Computed values

r2SCAN meta-GGA predicts that an O atom (bonded to 1 In and 2 Ga; to 3 Ga without the defect; 2.30 Å from the defect) at an O vacancy (charge +2; the missing O was bonded to 3 In and 1 Ga; nearest metals In at 2.4 Å, In at 2.5 Å, In at 2.5 Å, Ga at 2.5 Å and Ga at 3.2 Å) in a-In–Ga–Zn–O with cation ratio In:Ga:Zn = 1:4:1 (remark: such values missed their lab check; a learned potential made the glass; includes a lasting rearrangement of the glass) has a nuclear quadrupole coupling constant C_Q of ¹⁷O of 5.97 MHz and an electric-field-gradient (EFG) asymmetry η of 0.61.
HSE06 on r2SCAN geometries predicts that an O atom (bonded to 1 In and 2 Ga at 1.81 to 2.34 Å) in a-In–Ga–Zn–O with cation ratio In:Ga:Zn = 3:2:1 (defect-free, quenched sample 8) (remark: such values missed their lab check; a learned potential made the glass) has a nuclear quadrupole coupling constant C_Q of ¹⁷O of 5.49 MHz.
LAK on r2SCAN geometries predicts that an O atom (bonded to 1 In and 2 Ga; 2.57 Å from the defect) at an O vacancy holding one H (charge +1; as H on metal; the missing O was bonded to 1 In and 2 Ga; nearest metals Ga at 1.7 Å, In at 2.7 Å, Ga at 2.9 Å, Ga at 3.0 Å and Zn at 3.1 Å) in a-In–Ga–Zn–O with cation ratio In:Ga:Zn = 1:2:1 (remark: such values missed their lab check; a learned potential made the glass) has a nuclear quadrupole coupling constant C_Q of ¹⁷O of 5.23 MHz.
r2SCAN meta-GGA gives an O atom (bonded to 3 In and 1 Ga; 3.33 Å from the defect) at interstitial H (charge -1; as a hydroxyl; nearest metals Zn at 2.5 Å, Zn at 2.6 Å, Ga at 2.6 Å, Zn at 2.7 Å and Zn at 3.0 Å) in a-In–Ga–Zn–O with cation ratio In:Ga:Zn = 5:1:6 (remark: such values missed their lab check; a learned potential made the glass; it may ionize in a larger cell; metals trap two of the electrons, and in HSE06 such forms are almost never as stable as charge +1; includes a lasting rearrangement of the glass; the sign means little, as η is near 1) a nuclear quadrupole coupling constant C_Q of ¹⁷O of 3.11 MHz and an electric-field-gradient (EFG) asymmetry η of 0.91.
r2SCAN meta-GGA predicts that an O atom (bonded to 3 In and 1 Ga; 3.28 Å from the defect) at an O vacancy (charge +2; the missing O was bonded to 3 In and 1 Ga; nearest metals In at 2.1 Å, In at 2.2 Å, In at 2.6 Å, Ga at 2.6 Å and In at 3.6 Å) in amorphous In-Ga mixed oxide with a molar In-to-Ga ratio of 3:1 (remark: such values missed their lab check; a learned potential made the glass) has a nuclear quadrupole coupling constant C_Q of ¹⁷O of 2.28 MHz and an electric-field-gradient (EFG) asymmetry η of 0.64.
HSE06 on r2SCAN geometries predicts that an O atom (bonded to 3 Ga and 1 Zn; to 2 Ga and 1 Zn without the defect; 3.58 Å from the defect) at an O vacancy (charge +2; the missing O was bonded to 2 Ga and 2 Zn; nearest metals Ga at 1.9 Å, Zn at 2.2 Å, Zn at 2.3 Å, Ga at 3.3 Å and Zn at 3.6 Å) in amorphous Ga-Zn mixed oxide with a molar Ga-to-Zn ratio of 1:1 (remark: such values missed their lab check; a learned potential made the glass; includes a lasting rearrangement of the glass) has a nuclear quadrupole coupling constant C_Q of ¹⁷O of -1.06 MHz.
HSE06 on r2SCAN geometries predicts that an O atom (bonded to 4 In; 3.81 Å from the defect) at interstitial H (charge +1; as a hydroxyl; nearest metals Zn at 2.4 Å, Zn at 2.6 Å, In at 2.7 Å, In at 2.9 Å and In at 2.9 Å) in amorphous In-Zn mixed oxide with a molar In-to-Zn ratio of 2:1 (remark: such values missed their lab check; a learned potential made the glass) has a nuclear quadrupole coupling constant C_Q of ¹⁷O of 3.02 MHz.
r2SCAN meta-GGA predicts that an O atom (bonded to 4 In at 2.10 to 2.39 Å) in amorphous In-Zn mixed oxide with a molar In-to-Zn ratio of 5:1 (defect-free, quenched sample 6) (remark: such values missed their lab check; a learned potential made the glass) has a nuclear quadrupole coupling constant C_Q of ¹⁷O of -4.27 MHz and an electric-field-gradient (EFG) asymmetry η of 0.26.
HSE06 on r2SCAN geometries predicts that an O atom (bonded to 1 In, 1 Ga and 1 Zn; 3.62 Å from the defect) at an O vacancy (charge +2; the missing O was bonded to 2 In and 1 Zn; nearest metals Zn at 2.2 Å, In at 2.3 Å, In at 2.4 Å, Zn at 2.7 Å and In at 3.0 Å) in a-In–Ga–Zn–O with cation ratio In:Ga:Zn = 3:1:2 (remark: such values missed their lab check; a learned potential made the glass; includes a lasting rearrangement of the glass) has a nuclear quadrupole coupling constant C_Q of ¹⁷O of 5.42 MHz.
LAK on r2SCAN geometries gives an O atom (bonded to 2 In, 1 Ga and 1 Zn; 3.98 Å from the defect) at interstitial H (charge +1; as a hydroxyl; nearest metals Ga at 2.3 Å, Ga at 2.6 Å, In at 2.8 Å, Zn at 2.9 Å and In at 3.0 Å) in non-crystalline InGaZnO4 formed by cooling at 3 kelvin per picosecond (remark: such values missed their lab check; a learned potential made the glass; includes a lasting rearrangement of the glass) a nuclear quadrupole coupling constant C_Q of ¹⁷O of 3.29 MHz.
HSE06 on r2SCAN geometries predicts that an O atom (bonded to 1 In and 1 Ga; 2.79 Å from the defect) at an O vacancy holding one H (charge +1; as H on metal; the missing O was bonded to 4 Ga; nearest metals Ga at 1.9 Å, Ga at 2.2 Å, Ga at 2.3 Å, Ga at 2.5 Å and Ga at 3.3 Å) in amorphous In-Ga mixed oxide with a molar In-to-Ga ratio of 1:5 (remark: such values missed their lab check; a learned potential made the glass) has a nuclear quadrupole coupling constant C_Q of ¹⁷O of 5.57 MHz.
LAK on r2SCAN geometries predicts that an O atom (bonded to 2 Ga and 1 Zn; 3.08 Å from the defect) at interstitial H (charge -1; as a hydroxyl; nearest metals Ga at 2.4 Å, Zn at 2.7 Å, Ga at 2.7 Å, Ga at 3.0 Å and Zn at 3.1 Å) in amorphous Ga-Zn oxide (Ga:Zn = 2:1) (remark: such values missed their lab check; a learned potential made the glass; metals trap two of the electrons) has a nuclear quadrupole coupling constant C_Q of ¹⁷O of 4.53 MHz.
HSE06 on r2SCAN geometries predicts that an O atom (bonded to 3 In and 1 Zn; 3.11 Å from the defect) at an O vacancy (charge +2; the missing O was bonded to 2 In and 1 Zn; nearest metals Zn at 2.1 Å, In at 2.4 Å, In at 2.8 Å, Zn at 3.1 Å and Zn at 3.1 Å) in a-In–Ga–Zn–O with cation ratio In:Ga:Zn = 2:1:3 (remark: such values missed their lab check; a learned potential made the glass; includes a lasting rearrangement of the glass) has a nuclear quadrupole coupling constant C_Q of ¹⁷O of 2.15 MHz.
LAK on r2SCAN geometries predicts that an O atom (bonded to 3 In and 1 Ga; 2.79 Å from the defect) at an O vacancy holding one H (charge -1; as H on metal; the missing O was bonded to 2 In and 2 Ga; nearest metals In at 1.9 Å, Ga at 2.1 Å, In at 2.2 Å, Ga at 2.3 Å and Ga at 3.4 Å) in amorphous In-Ga mixed oxide with a molar In-to-Ga ratio of 2:1 (remark: such values missed their lab check; a learned potential made the glass; it may ionize in a larger cell; metals trap two of the electrons, and in HSE06 such forms are almost never as stable as charge +1; includes a lasting rearrangement of the glass) has a nuclear quadrupole coupling constant C_Q of ¹⁷O of 2.91 MHz.
LAK on r2SCAN geometries predicts that an O atom (bonded to 1 In, 1 Ga and 1 Zn; 3.36 Å from the defect) at an O vacancy (charge 0; the missing O was bonded to 1 In and 2 Ga; nearest metals In at 1.6 Å, Ga at 1.7 Å, Ga at 2.2 Å, Zn at 3.4 Å and Zn at 3.5 Å) in a-In–Ga–Zn–O with cation ratio In:Ga:Zn = 2:1:1 (remark: such values missed their lab check; a learned potential made the glass) has a nuclear quadrupole coupling constant C_Q of ¹⁷O of 5.64 MHz.
LAK on r2SCAN geometries gives an O atom (bonded to 1 In and 3 Zn; 2.95 Å from the defect) at an O vacancy with one H 3.7 Å away (charge -1; as H on metal; the missing O was bonded to 4 Zn; the metals nearest to the vacant site are Zn at 1.3 Å, Zn at 1.7 Å, Zn at 1.7 Å, Zn at 2.8 Å and In at 3.3 Å) in amorphous In-Zn mixed oxide with a molar In-to-Zn ratio of 1:3 (remark: such values missed their lab check; a learned potential made the glass; it may ionize in a larger cell; metals trap two of the electrons, and in HSE06 such forms are almost never as stable as charge +1; includes a lasting rearrangement of the glass) a nuclear quadrupole coupling constant C_Q of ¹⁷O of -1.31 MHz.
r2SCAN meta-GGA gives an O atom (bonded to 1 In and 2 Ga at 1.85 to 2.13 Å) in amorphous In-Ga oxide (In:Ga = 1:2) (defect-free, quenched sample 6) (remark: such values missed their lab check; a learned potential made the glass) a nuclear quadrupole coupling constant C_Q of ¹⁷O of 4.83 MHz and an electric-field-gradient (EFG) asymmetry η of 0.59.
HSE06 on r2SCAN geometries predicts that an O atom (bonded to 1 In and 3 Zn at 1.96 to 2.11 Å) in a-In–Ga–Zn–O with cation ratio In:Ga:Zn = 1:3:6 (defect-free, quenched sample 7) (remark: such values missed their lab check; a learned potential made the glass) has a nuclear quadrupole coupling constant C_Q of ¹⁷O of 1.20 MHz.
r2SCAN meta-GGA predicts that an O atom (bonded to 3 In and 1 Zn; 2.89 Å from the defect) at an O vacancy (charge +2; the missing O was bonded to 3 In and 1 Zn; nearest metals In at 2.2 Å, Zn at 2.2 Å, In at 2.5 Å, In at 2.5 Å and Zn at 3.2 Å) in amorphous In-Zn oxide (In:Zn = 1:2) (remark: such values missed their lab check; a learned potential made the glass; includes a lasting rearrangement of the glass) has a nuclear quadrupole coupling constant C_Q of ¹⁷O of -3.64 MHz and an electric-field-gradient (EFG) asymmetry η of 0.68.
LAK on r2SCAN geometries predicts that an O atom (bonded to 3 Ga; 3.99 Å from the defect) at interstitial H (charge -1; as a hydroxyl; nearest metals Ga at 2.3 Å, Ga at 2.3 Å, Zn at 3.0 Å, Ga at 3.0 Å and Ga at 3.1 Å) in amorphous Ga-Zn mixed oxide with a molar Ga-to-Zn ratio of 5:1 (remark: such values missed their lab check; a learned potential made the glass; the structure isn't a minimum in HSE06; metals trap two of the electrons) has a nuclear quadrupole coupling constant C_Q of ¹⁷O of 3.79 MHz.
r2SCAN meta-GGA predicts that an O atom (bonded to 4 In at 2.12 to 2.49 Å) in a-In–Ga–Zn–O with cation ratio In:Ga:Zn = 10:1:1 (defect-free, quenched sample 6) (remark: such values missed their lab check; a learned potential made the glass) has a nuclear quadrupole coupling constant C_Q of ¹⁷O of -3.31 MHz and an electric-field-gradient (EFG) asymmetry η of 0.41.
LAK on r2SCAN geometries gives an O atom (bonded to 1 Ga and 3 Zn; 2.63 Å from the defect) at an O vacancy holding one H (charge -1; as H on metal; the missing O was bonded to 5 Zn; nearest metals Zn at 2.0 Å, Zn at 2.0 Å, Zn at 2.2 Å, Zn at 2.4 Å and Zn at 2.5 Å) in amorphous Ga-Zn mixed oxide with a molar Ga-to-Zn ratio of 1:5 (remark: such values missed their lab check; a learned potential made the glass; it may ionize in a larger cell; metals trap two of the electrons, and in HSE06 such forms are almost never as stable as charge +1) a nuclear quadrupole coupling constant C_Q of ¹⁷O of -2.92 MHz.
HSE06 on r2SCAN geometries predicts that an O atom (bonded to 2 In and 1 Ga at 1.83 to 2.15 Å) (the higher in coupling of 2 such) in a-In–Ga–Zn–O with cation ratio In:Ga:Zn = 2:1:2 (defect-free, quenched sample 7) (remark: such values missed their lab check; a learned potential made the glass) has a nuclear quadrupole coupling constant C_Q of ¹⁷O of 5.91 MHz.
LAK on r2SCAN geometries gives an O atom (bonded to 1 Ga and 2 Zn; 3.43 Å from the defect) at interstitial H (charge -1; as a hydroxyl; nearest metals Ga at 2.4 Å, Zn at 2.4 Å, Zn at 2.5 Å, Zn at 2.6 Å and Zn at 2.7 Å) in amorphous Ga-Zn mixed oxide with a molar Ga-to-Zn ratio of 1:2 (remark: such values missed their lab check; a learned potential made the glass; metals trap two of the electrons, and in HSE06 such forms are almost never as stable as charge +1; the sign means little, as η is near 1) a nuclear quadrupole coupling constant C_Q of ¹⁷O of -4.10 MHz.
LAK on r2SCAN geometries gives an O atom (bonded to 2 Ga; 1.68 Å from the defect) at interstitial H (charge -1; as a hydroxyl; nearest metals Ga at 2.5 Å, Ga at 2.5 Å, Ga at 2.7 Å, Ga at 3.2 Å and Ga at 3.2 Å) in a-Ga2O3 (remark: such values missed their lab check; a learned potential made the glass; metals trap two of the electrons; the sign means little, as η is near 1) a nuclear quadrupole coupling constant C_Q of ¹⁷O of -4.39 MHz.
LAK on r2SCAN geometries predicts that an O atom (bonded to 2 In and 1 Ga; 3.31 Å from the defect) at an O vacancy with one H 3.4 Å away (charge -1; as H on metal; the missing O was bonded to 3 In and 1 Ga; the metals nearest to the vacant site are In at 1.5 Å, In at 2.0 Å, Ga at 2.2 Å, In at 3.3 Å and Ga at 3.6 Å) in amorphous In-Ga mixed oxide with a molar In-to-Ga ratio of 1:1 (remark: such values missed their lab check; a learned potential made the glass; metals trap two of the electrons, and in HSE06 such forms are almost never as stable as charge +1) has a nuclear quadrupole coupling constant C_Q of ¹⁷O of 4.42 MHz.
LAK on r2SCAN geometries gives an O atom (bonded to 2 In and 1 Ga; to 3 In and 1 Ga without the defect; 3.41 Å from the defect) at an O vacancy holding one H (charge -1; as H on metal; the missing O was bonded to 4 In; nearest metals In at 2.2 Å, In at 2.3 Å, In at 2.5 Å, In at 2.6 Å and Ga at 3.5 Å) in amorphous In-Ga-Zn oxide (In:Ga:Zn = 3:1:1) (remark: such values missed their lab check; a learned potential made the glass; it may ionize in a larger cell; metals trap two of the electrons, and in HSE06 such forms are almost never as stable as charge +1) a nuclear quadrupole coupling constant C_Q of ¹⁷O of 3.04 MHz.
HSE06 on r2SCAN geometries gives an O atom (bonded to 3 In and 1 Zn; 2.62 Å from the defect) at an O vacancy with one H 2.0 Å away (charge -1; as H on metal; the missing O was bonded to 3 In and 1 Zn; the metals nearest to the vacant site are Zn at 1.5 Å, In at 2.0 Å, In at 2.3 Å, In at 2.8 Å and In at 3.0 Å) in amorphous In-Zn mixed oxide with a molar In-to-Zn ratio of 1:1 (remark: such values missed their lab check; a learned potential made the glass; it may ionize in a larger cell; metals trap two of the electrons, and in HSE06 such forms are almost never as stable as charge +1) a nuclear quadrupole coupling constant C_Q of ¹⁷O of -2.57 MHz.
HSE06 on r2SCAN geometries gives an O atom (bonded to 3 In; 2.67 Å from the defect) at interstitial H (charge -1; as H on metal; nearest metals In at 1.9 Å, In at 2.1 Å, In at 2.9 Å, In at 3.3 Å and In at 3.4 Å) in amorphous In2O3 (remark: such values missed their lab check; a learned potential made the glass; usually not the lowest form at this charge) a nuclear quadrupole coupling constant C_Q of ¹⁷O of 4.71 MHz.
LAK on r2SCAN geometries predicts that an O atom (bonded to 2 In and 1 Ga; 3.77 Å from the defect) at interstitial H (charge -1; as a hydroxyl; nearest metals In at 2.6 Å, In at 2.7 Å, In at 2.7 Å, In at 3.0 Å and In at 3.1 Å) in a-In–Ga–Zn–O with cation ratio In:Ga:Zn = 4:1:1 (remark: such values missed their lab check; a learned potential made the glass; it may ionize in a larger cell; metals trap two of the electrons, and in HSE06 such forms are almost never as stable as charge +1) has a nuclear quadrupole coupling constant C_Q of ¹⁷O of 4.97 MHz.
HSE06 on r2SCAN geometries predicts that an O atom (bonded to 2 In and 2 Zn; 3.36 Å from the defect) at interstitial H (charge +1; as a hydroxyl; nearest metals Zn at 2.5 Å, Zn at 2.5 Å, In at 2.7 Å, In at 2.7 Å and In at 2.7 Å) in a-In–Ga–Zn–O with cation ratio In:Ga:Zn = 1:1:2 (remark: such values missed their lab check; a learned potential made the glass; includes a lasting rearrangement of the glass) has a nuclear quadrupole coupling constant C_Q of ¹⁷O of -3.41 MHz.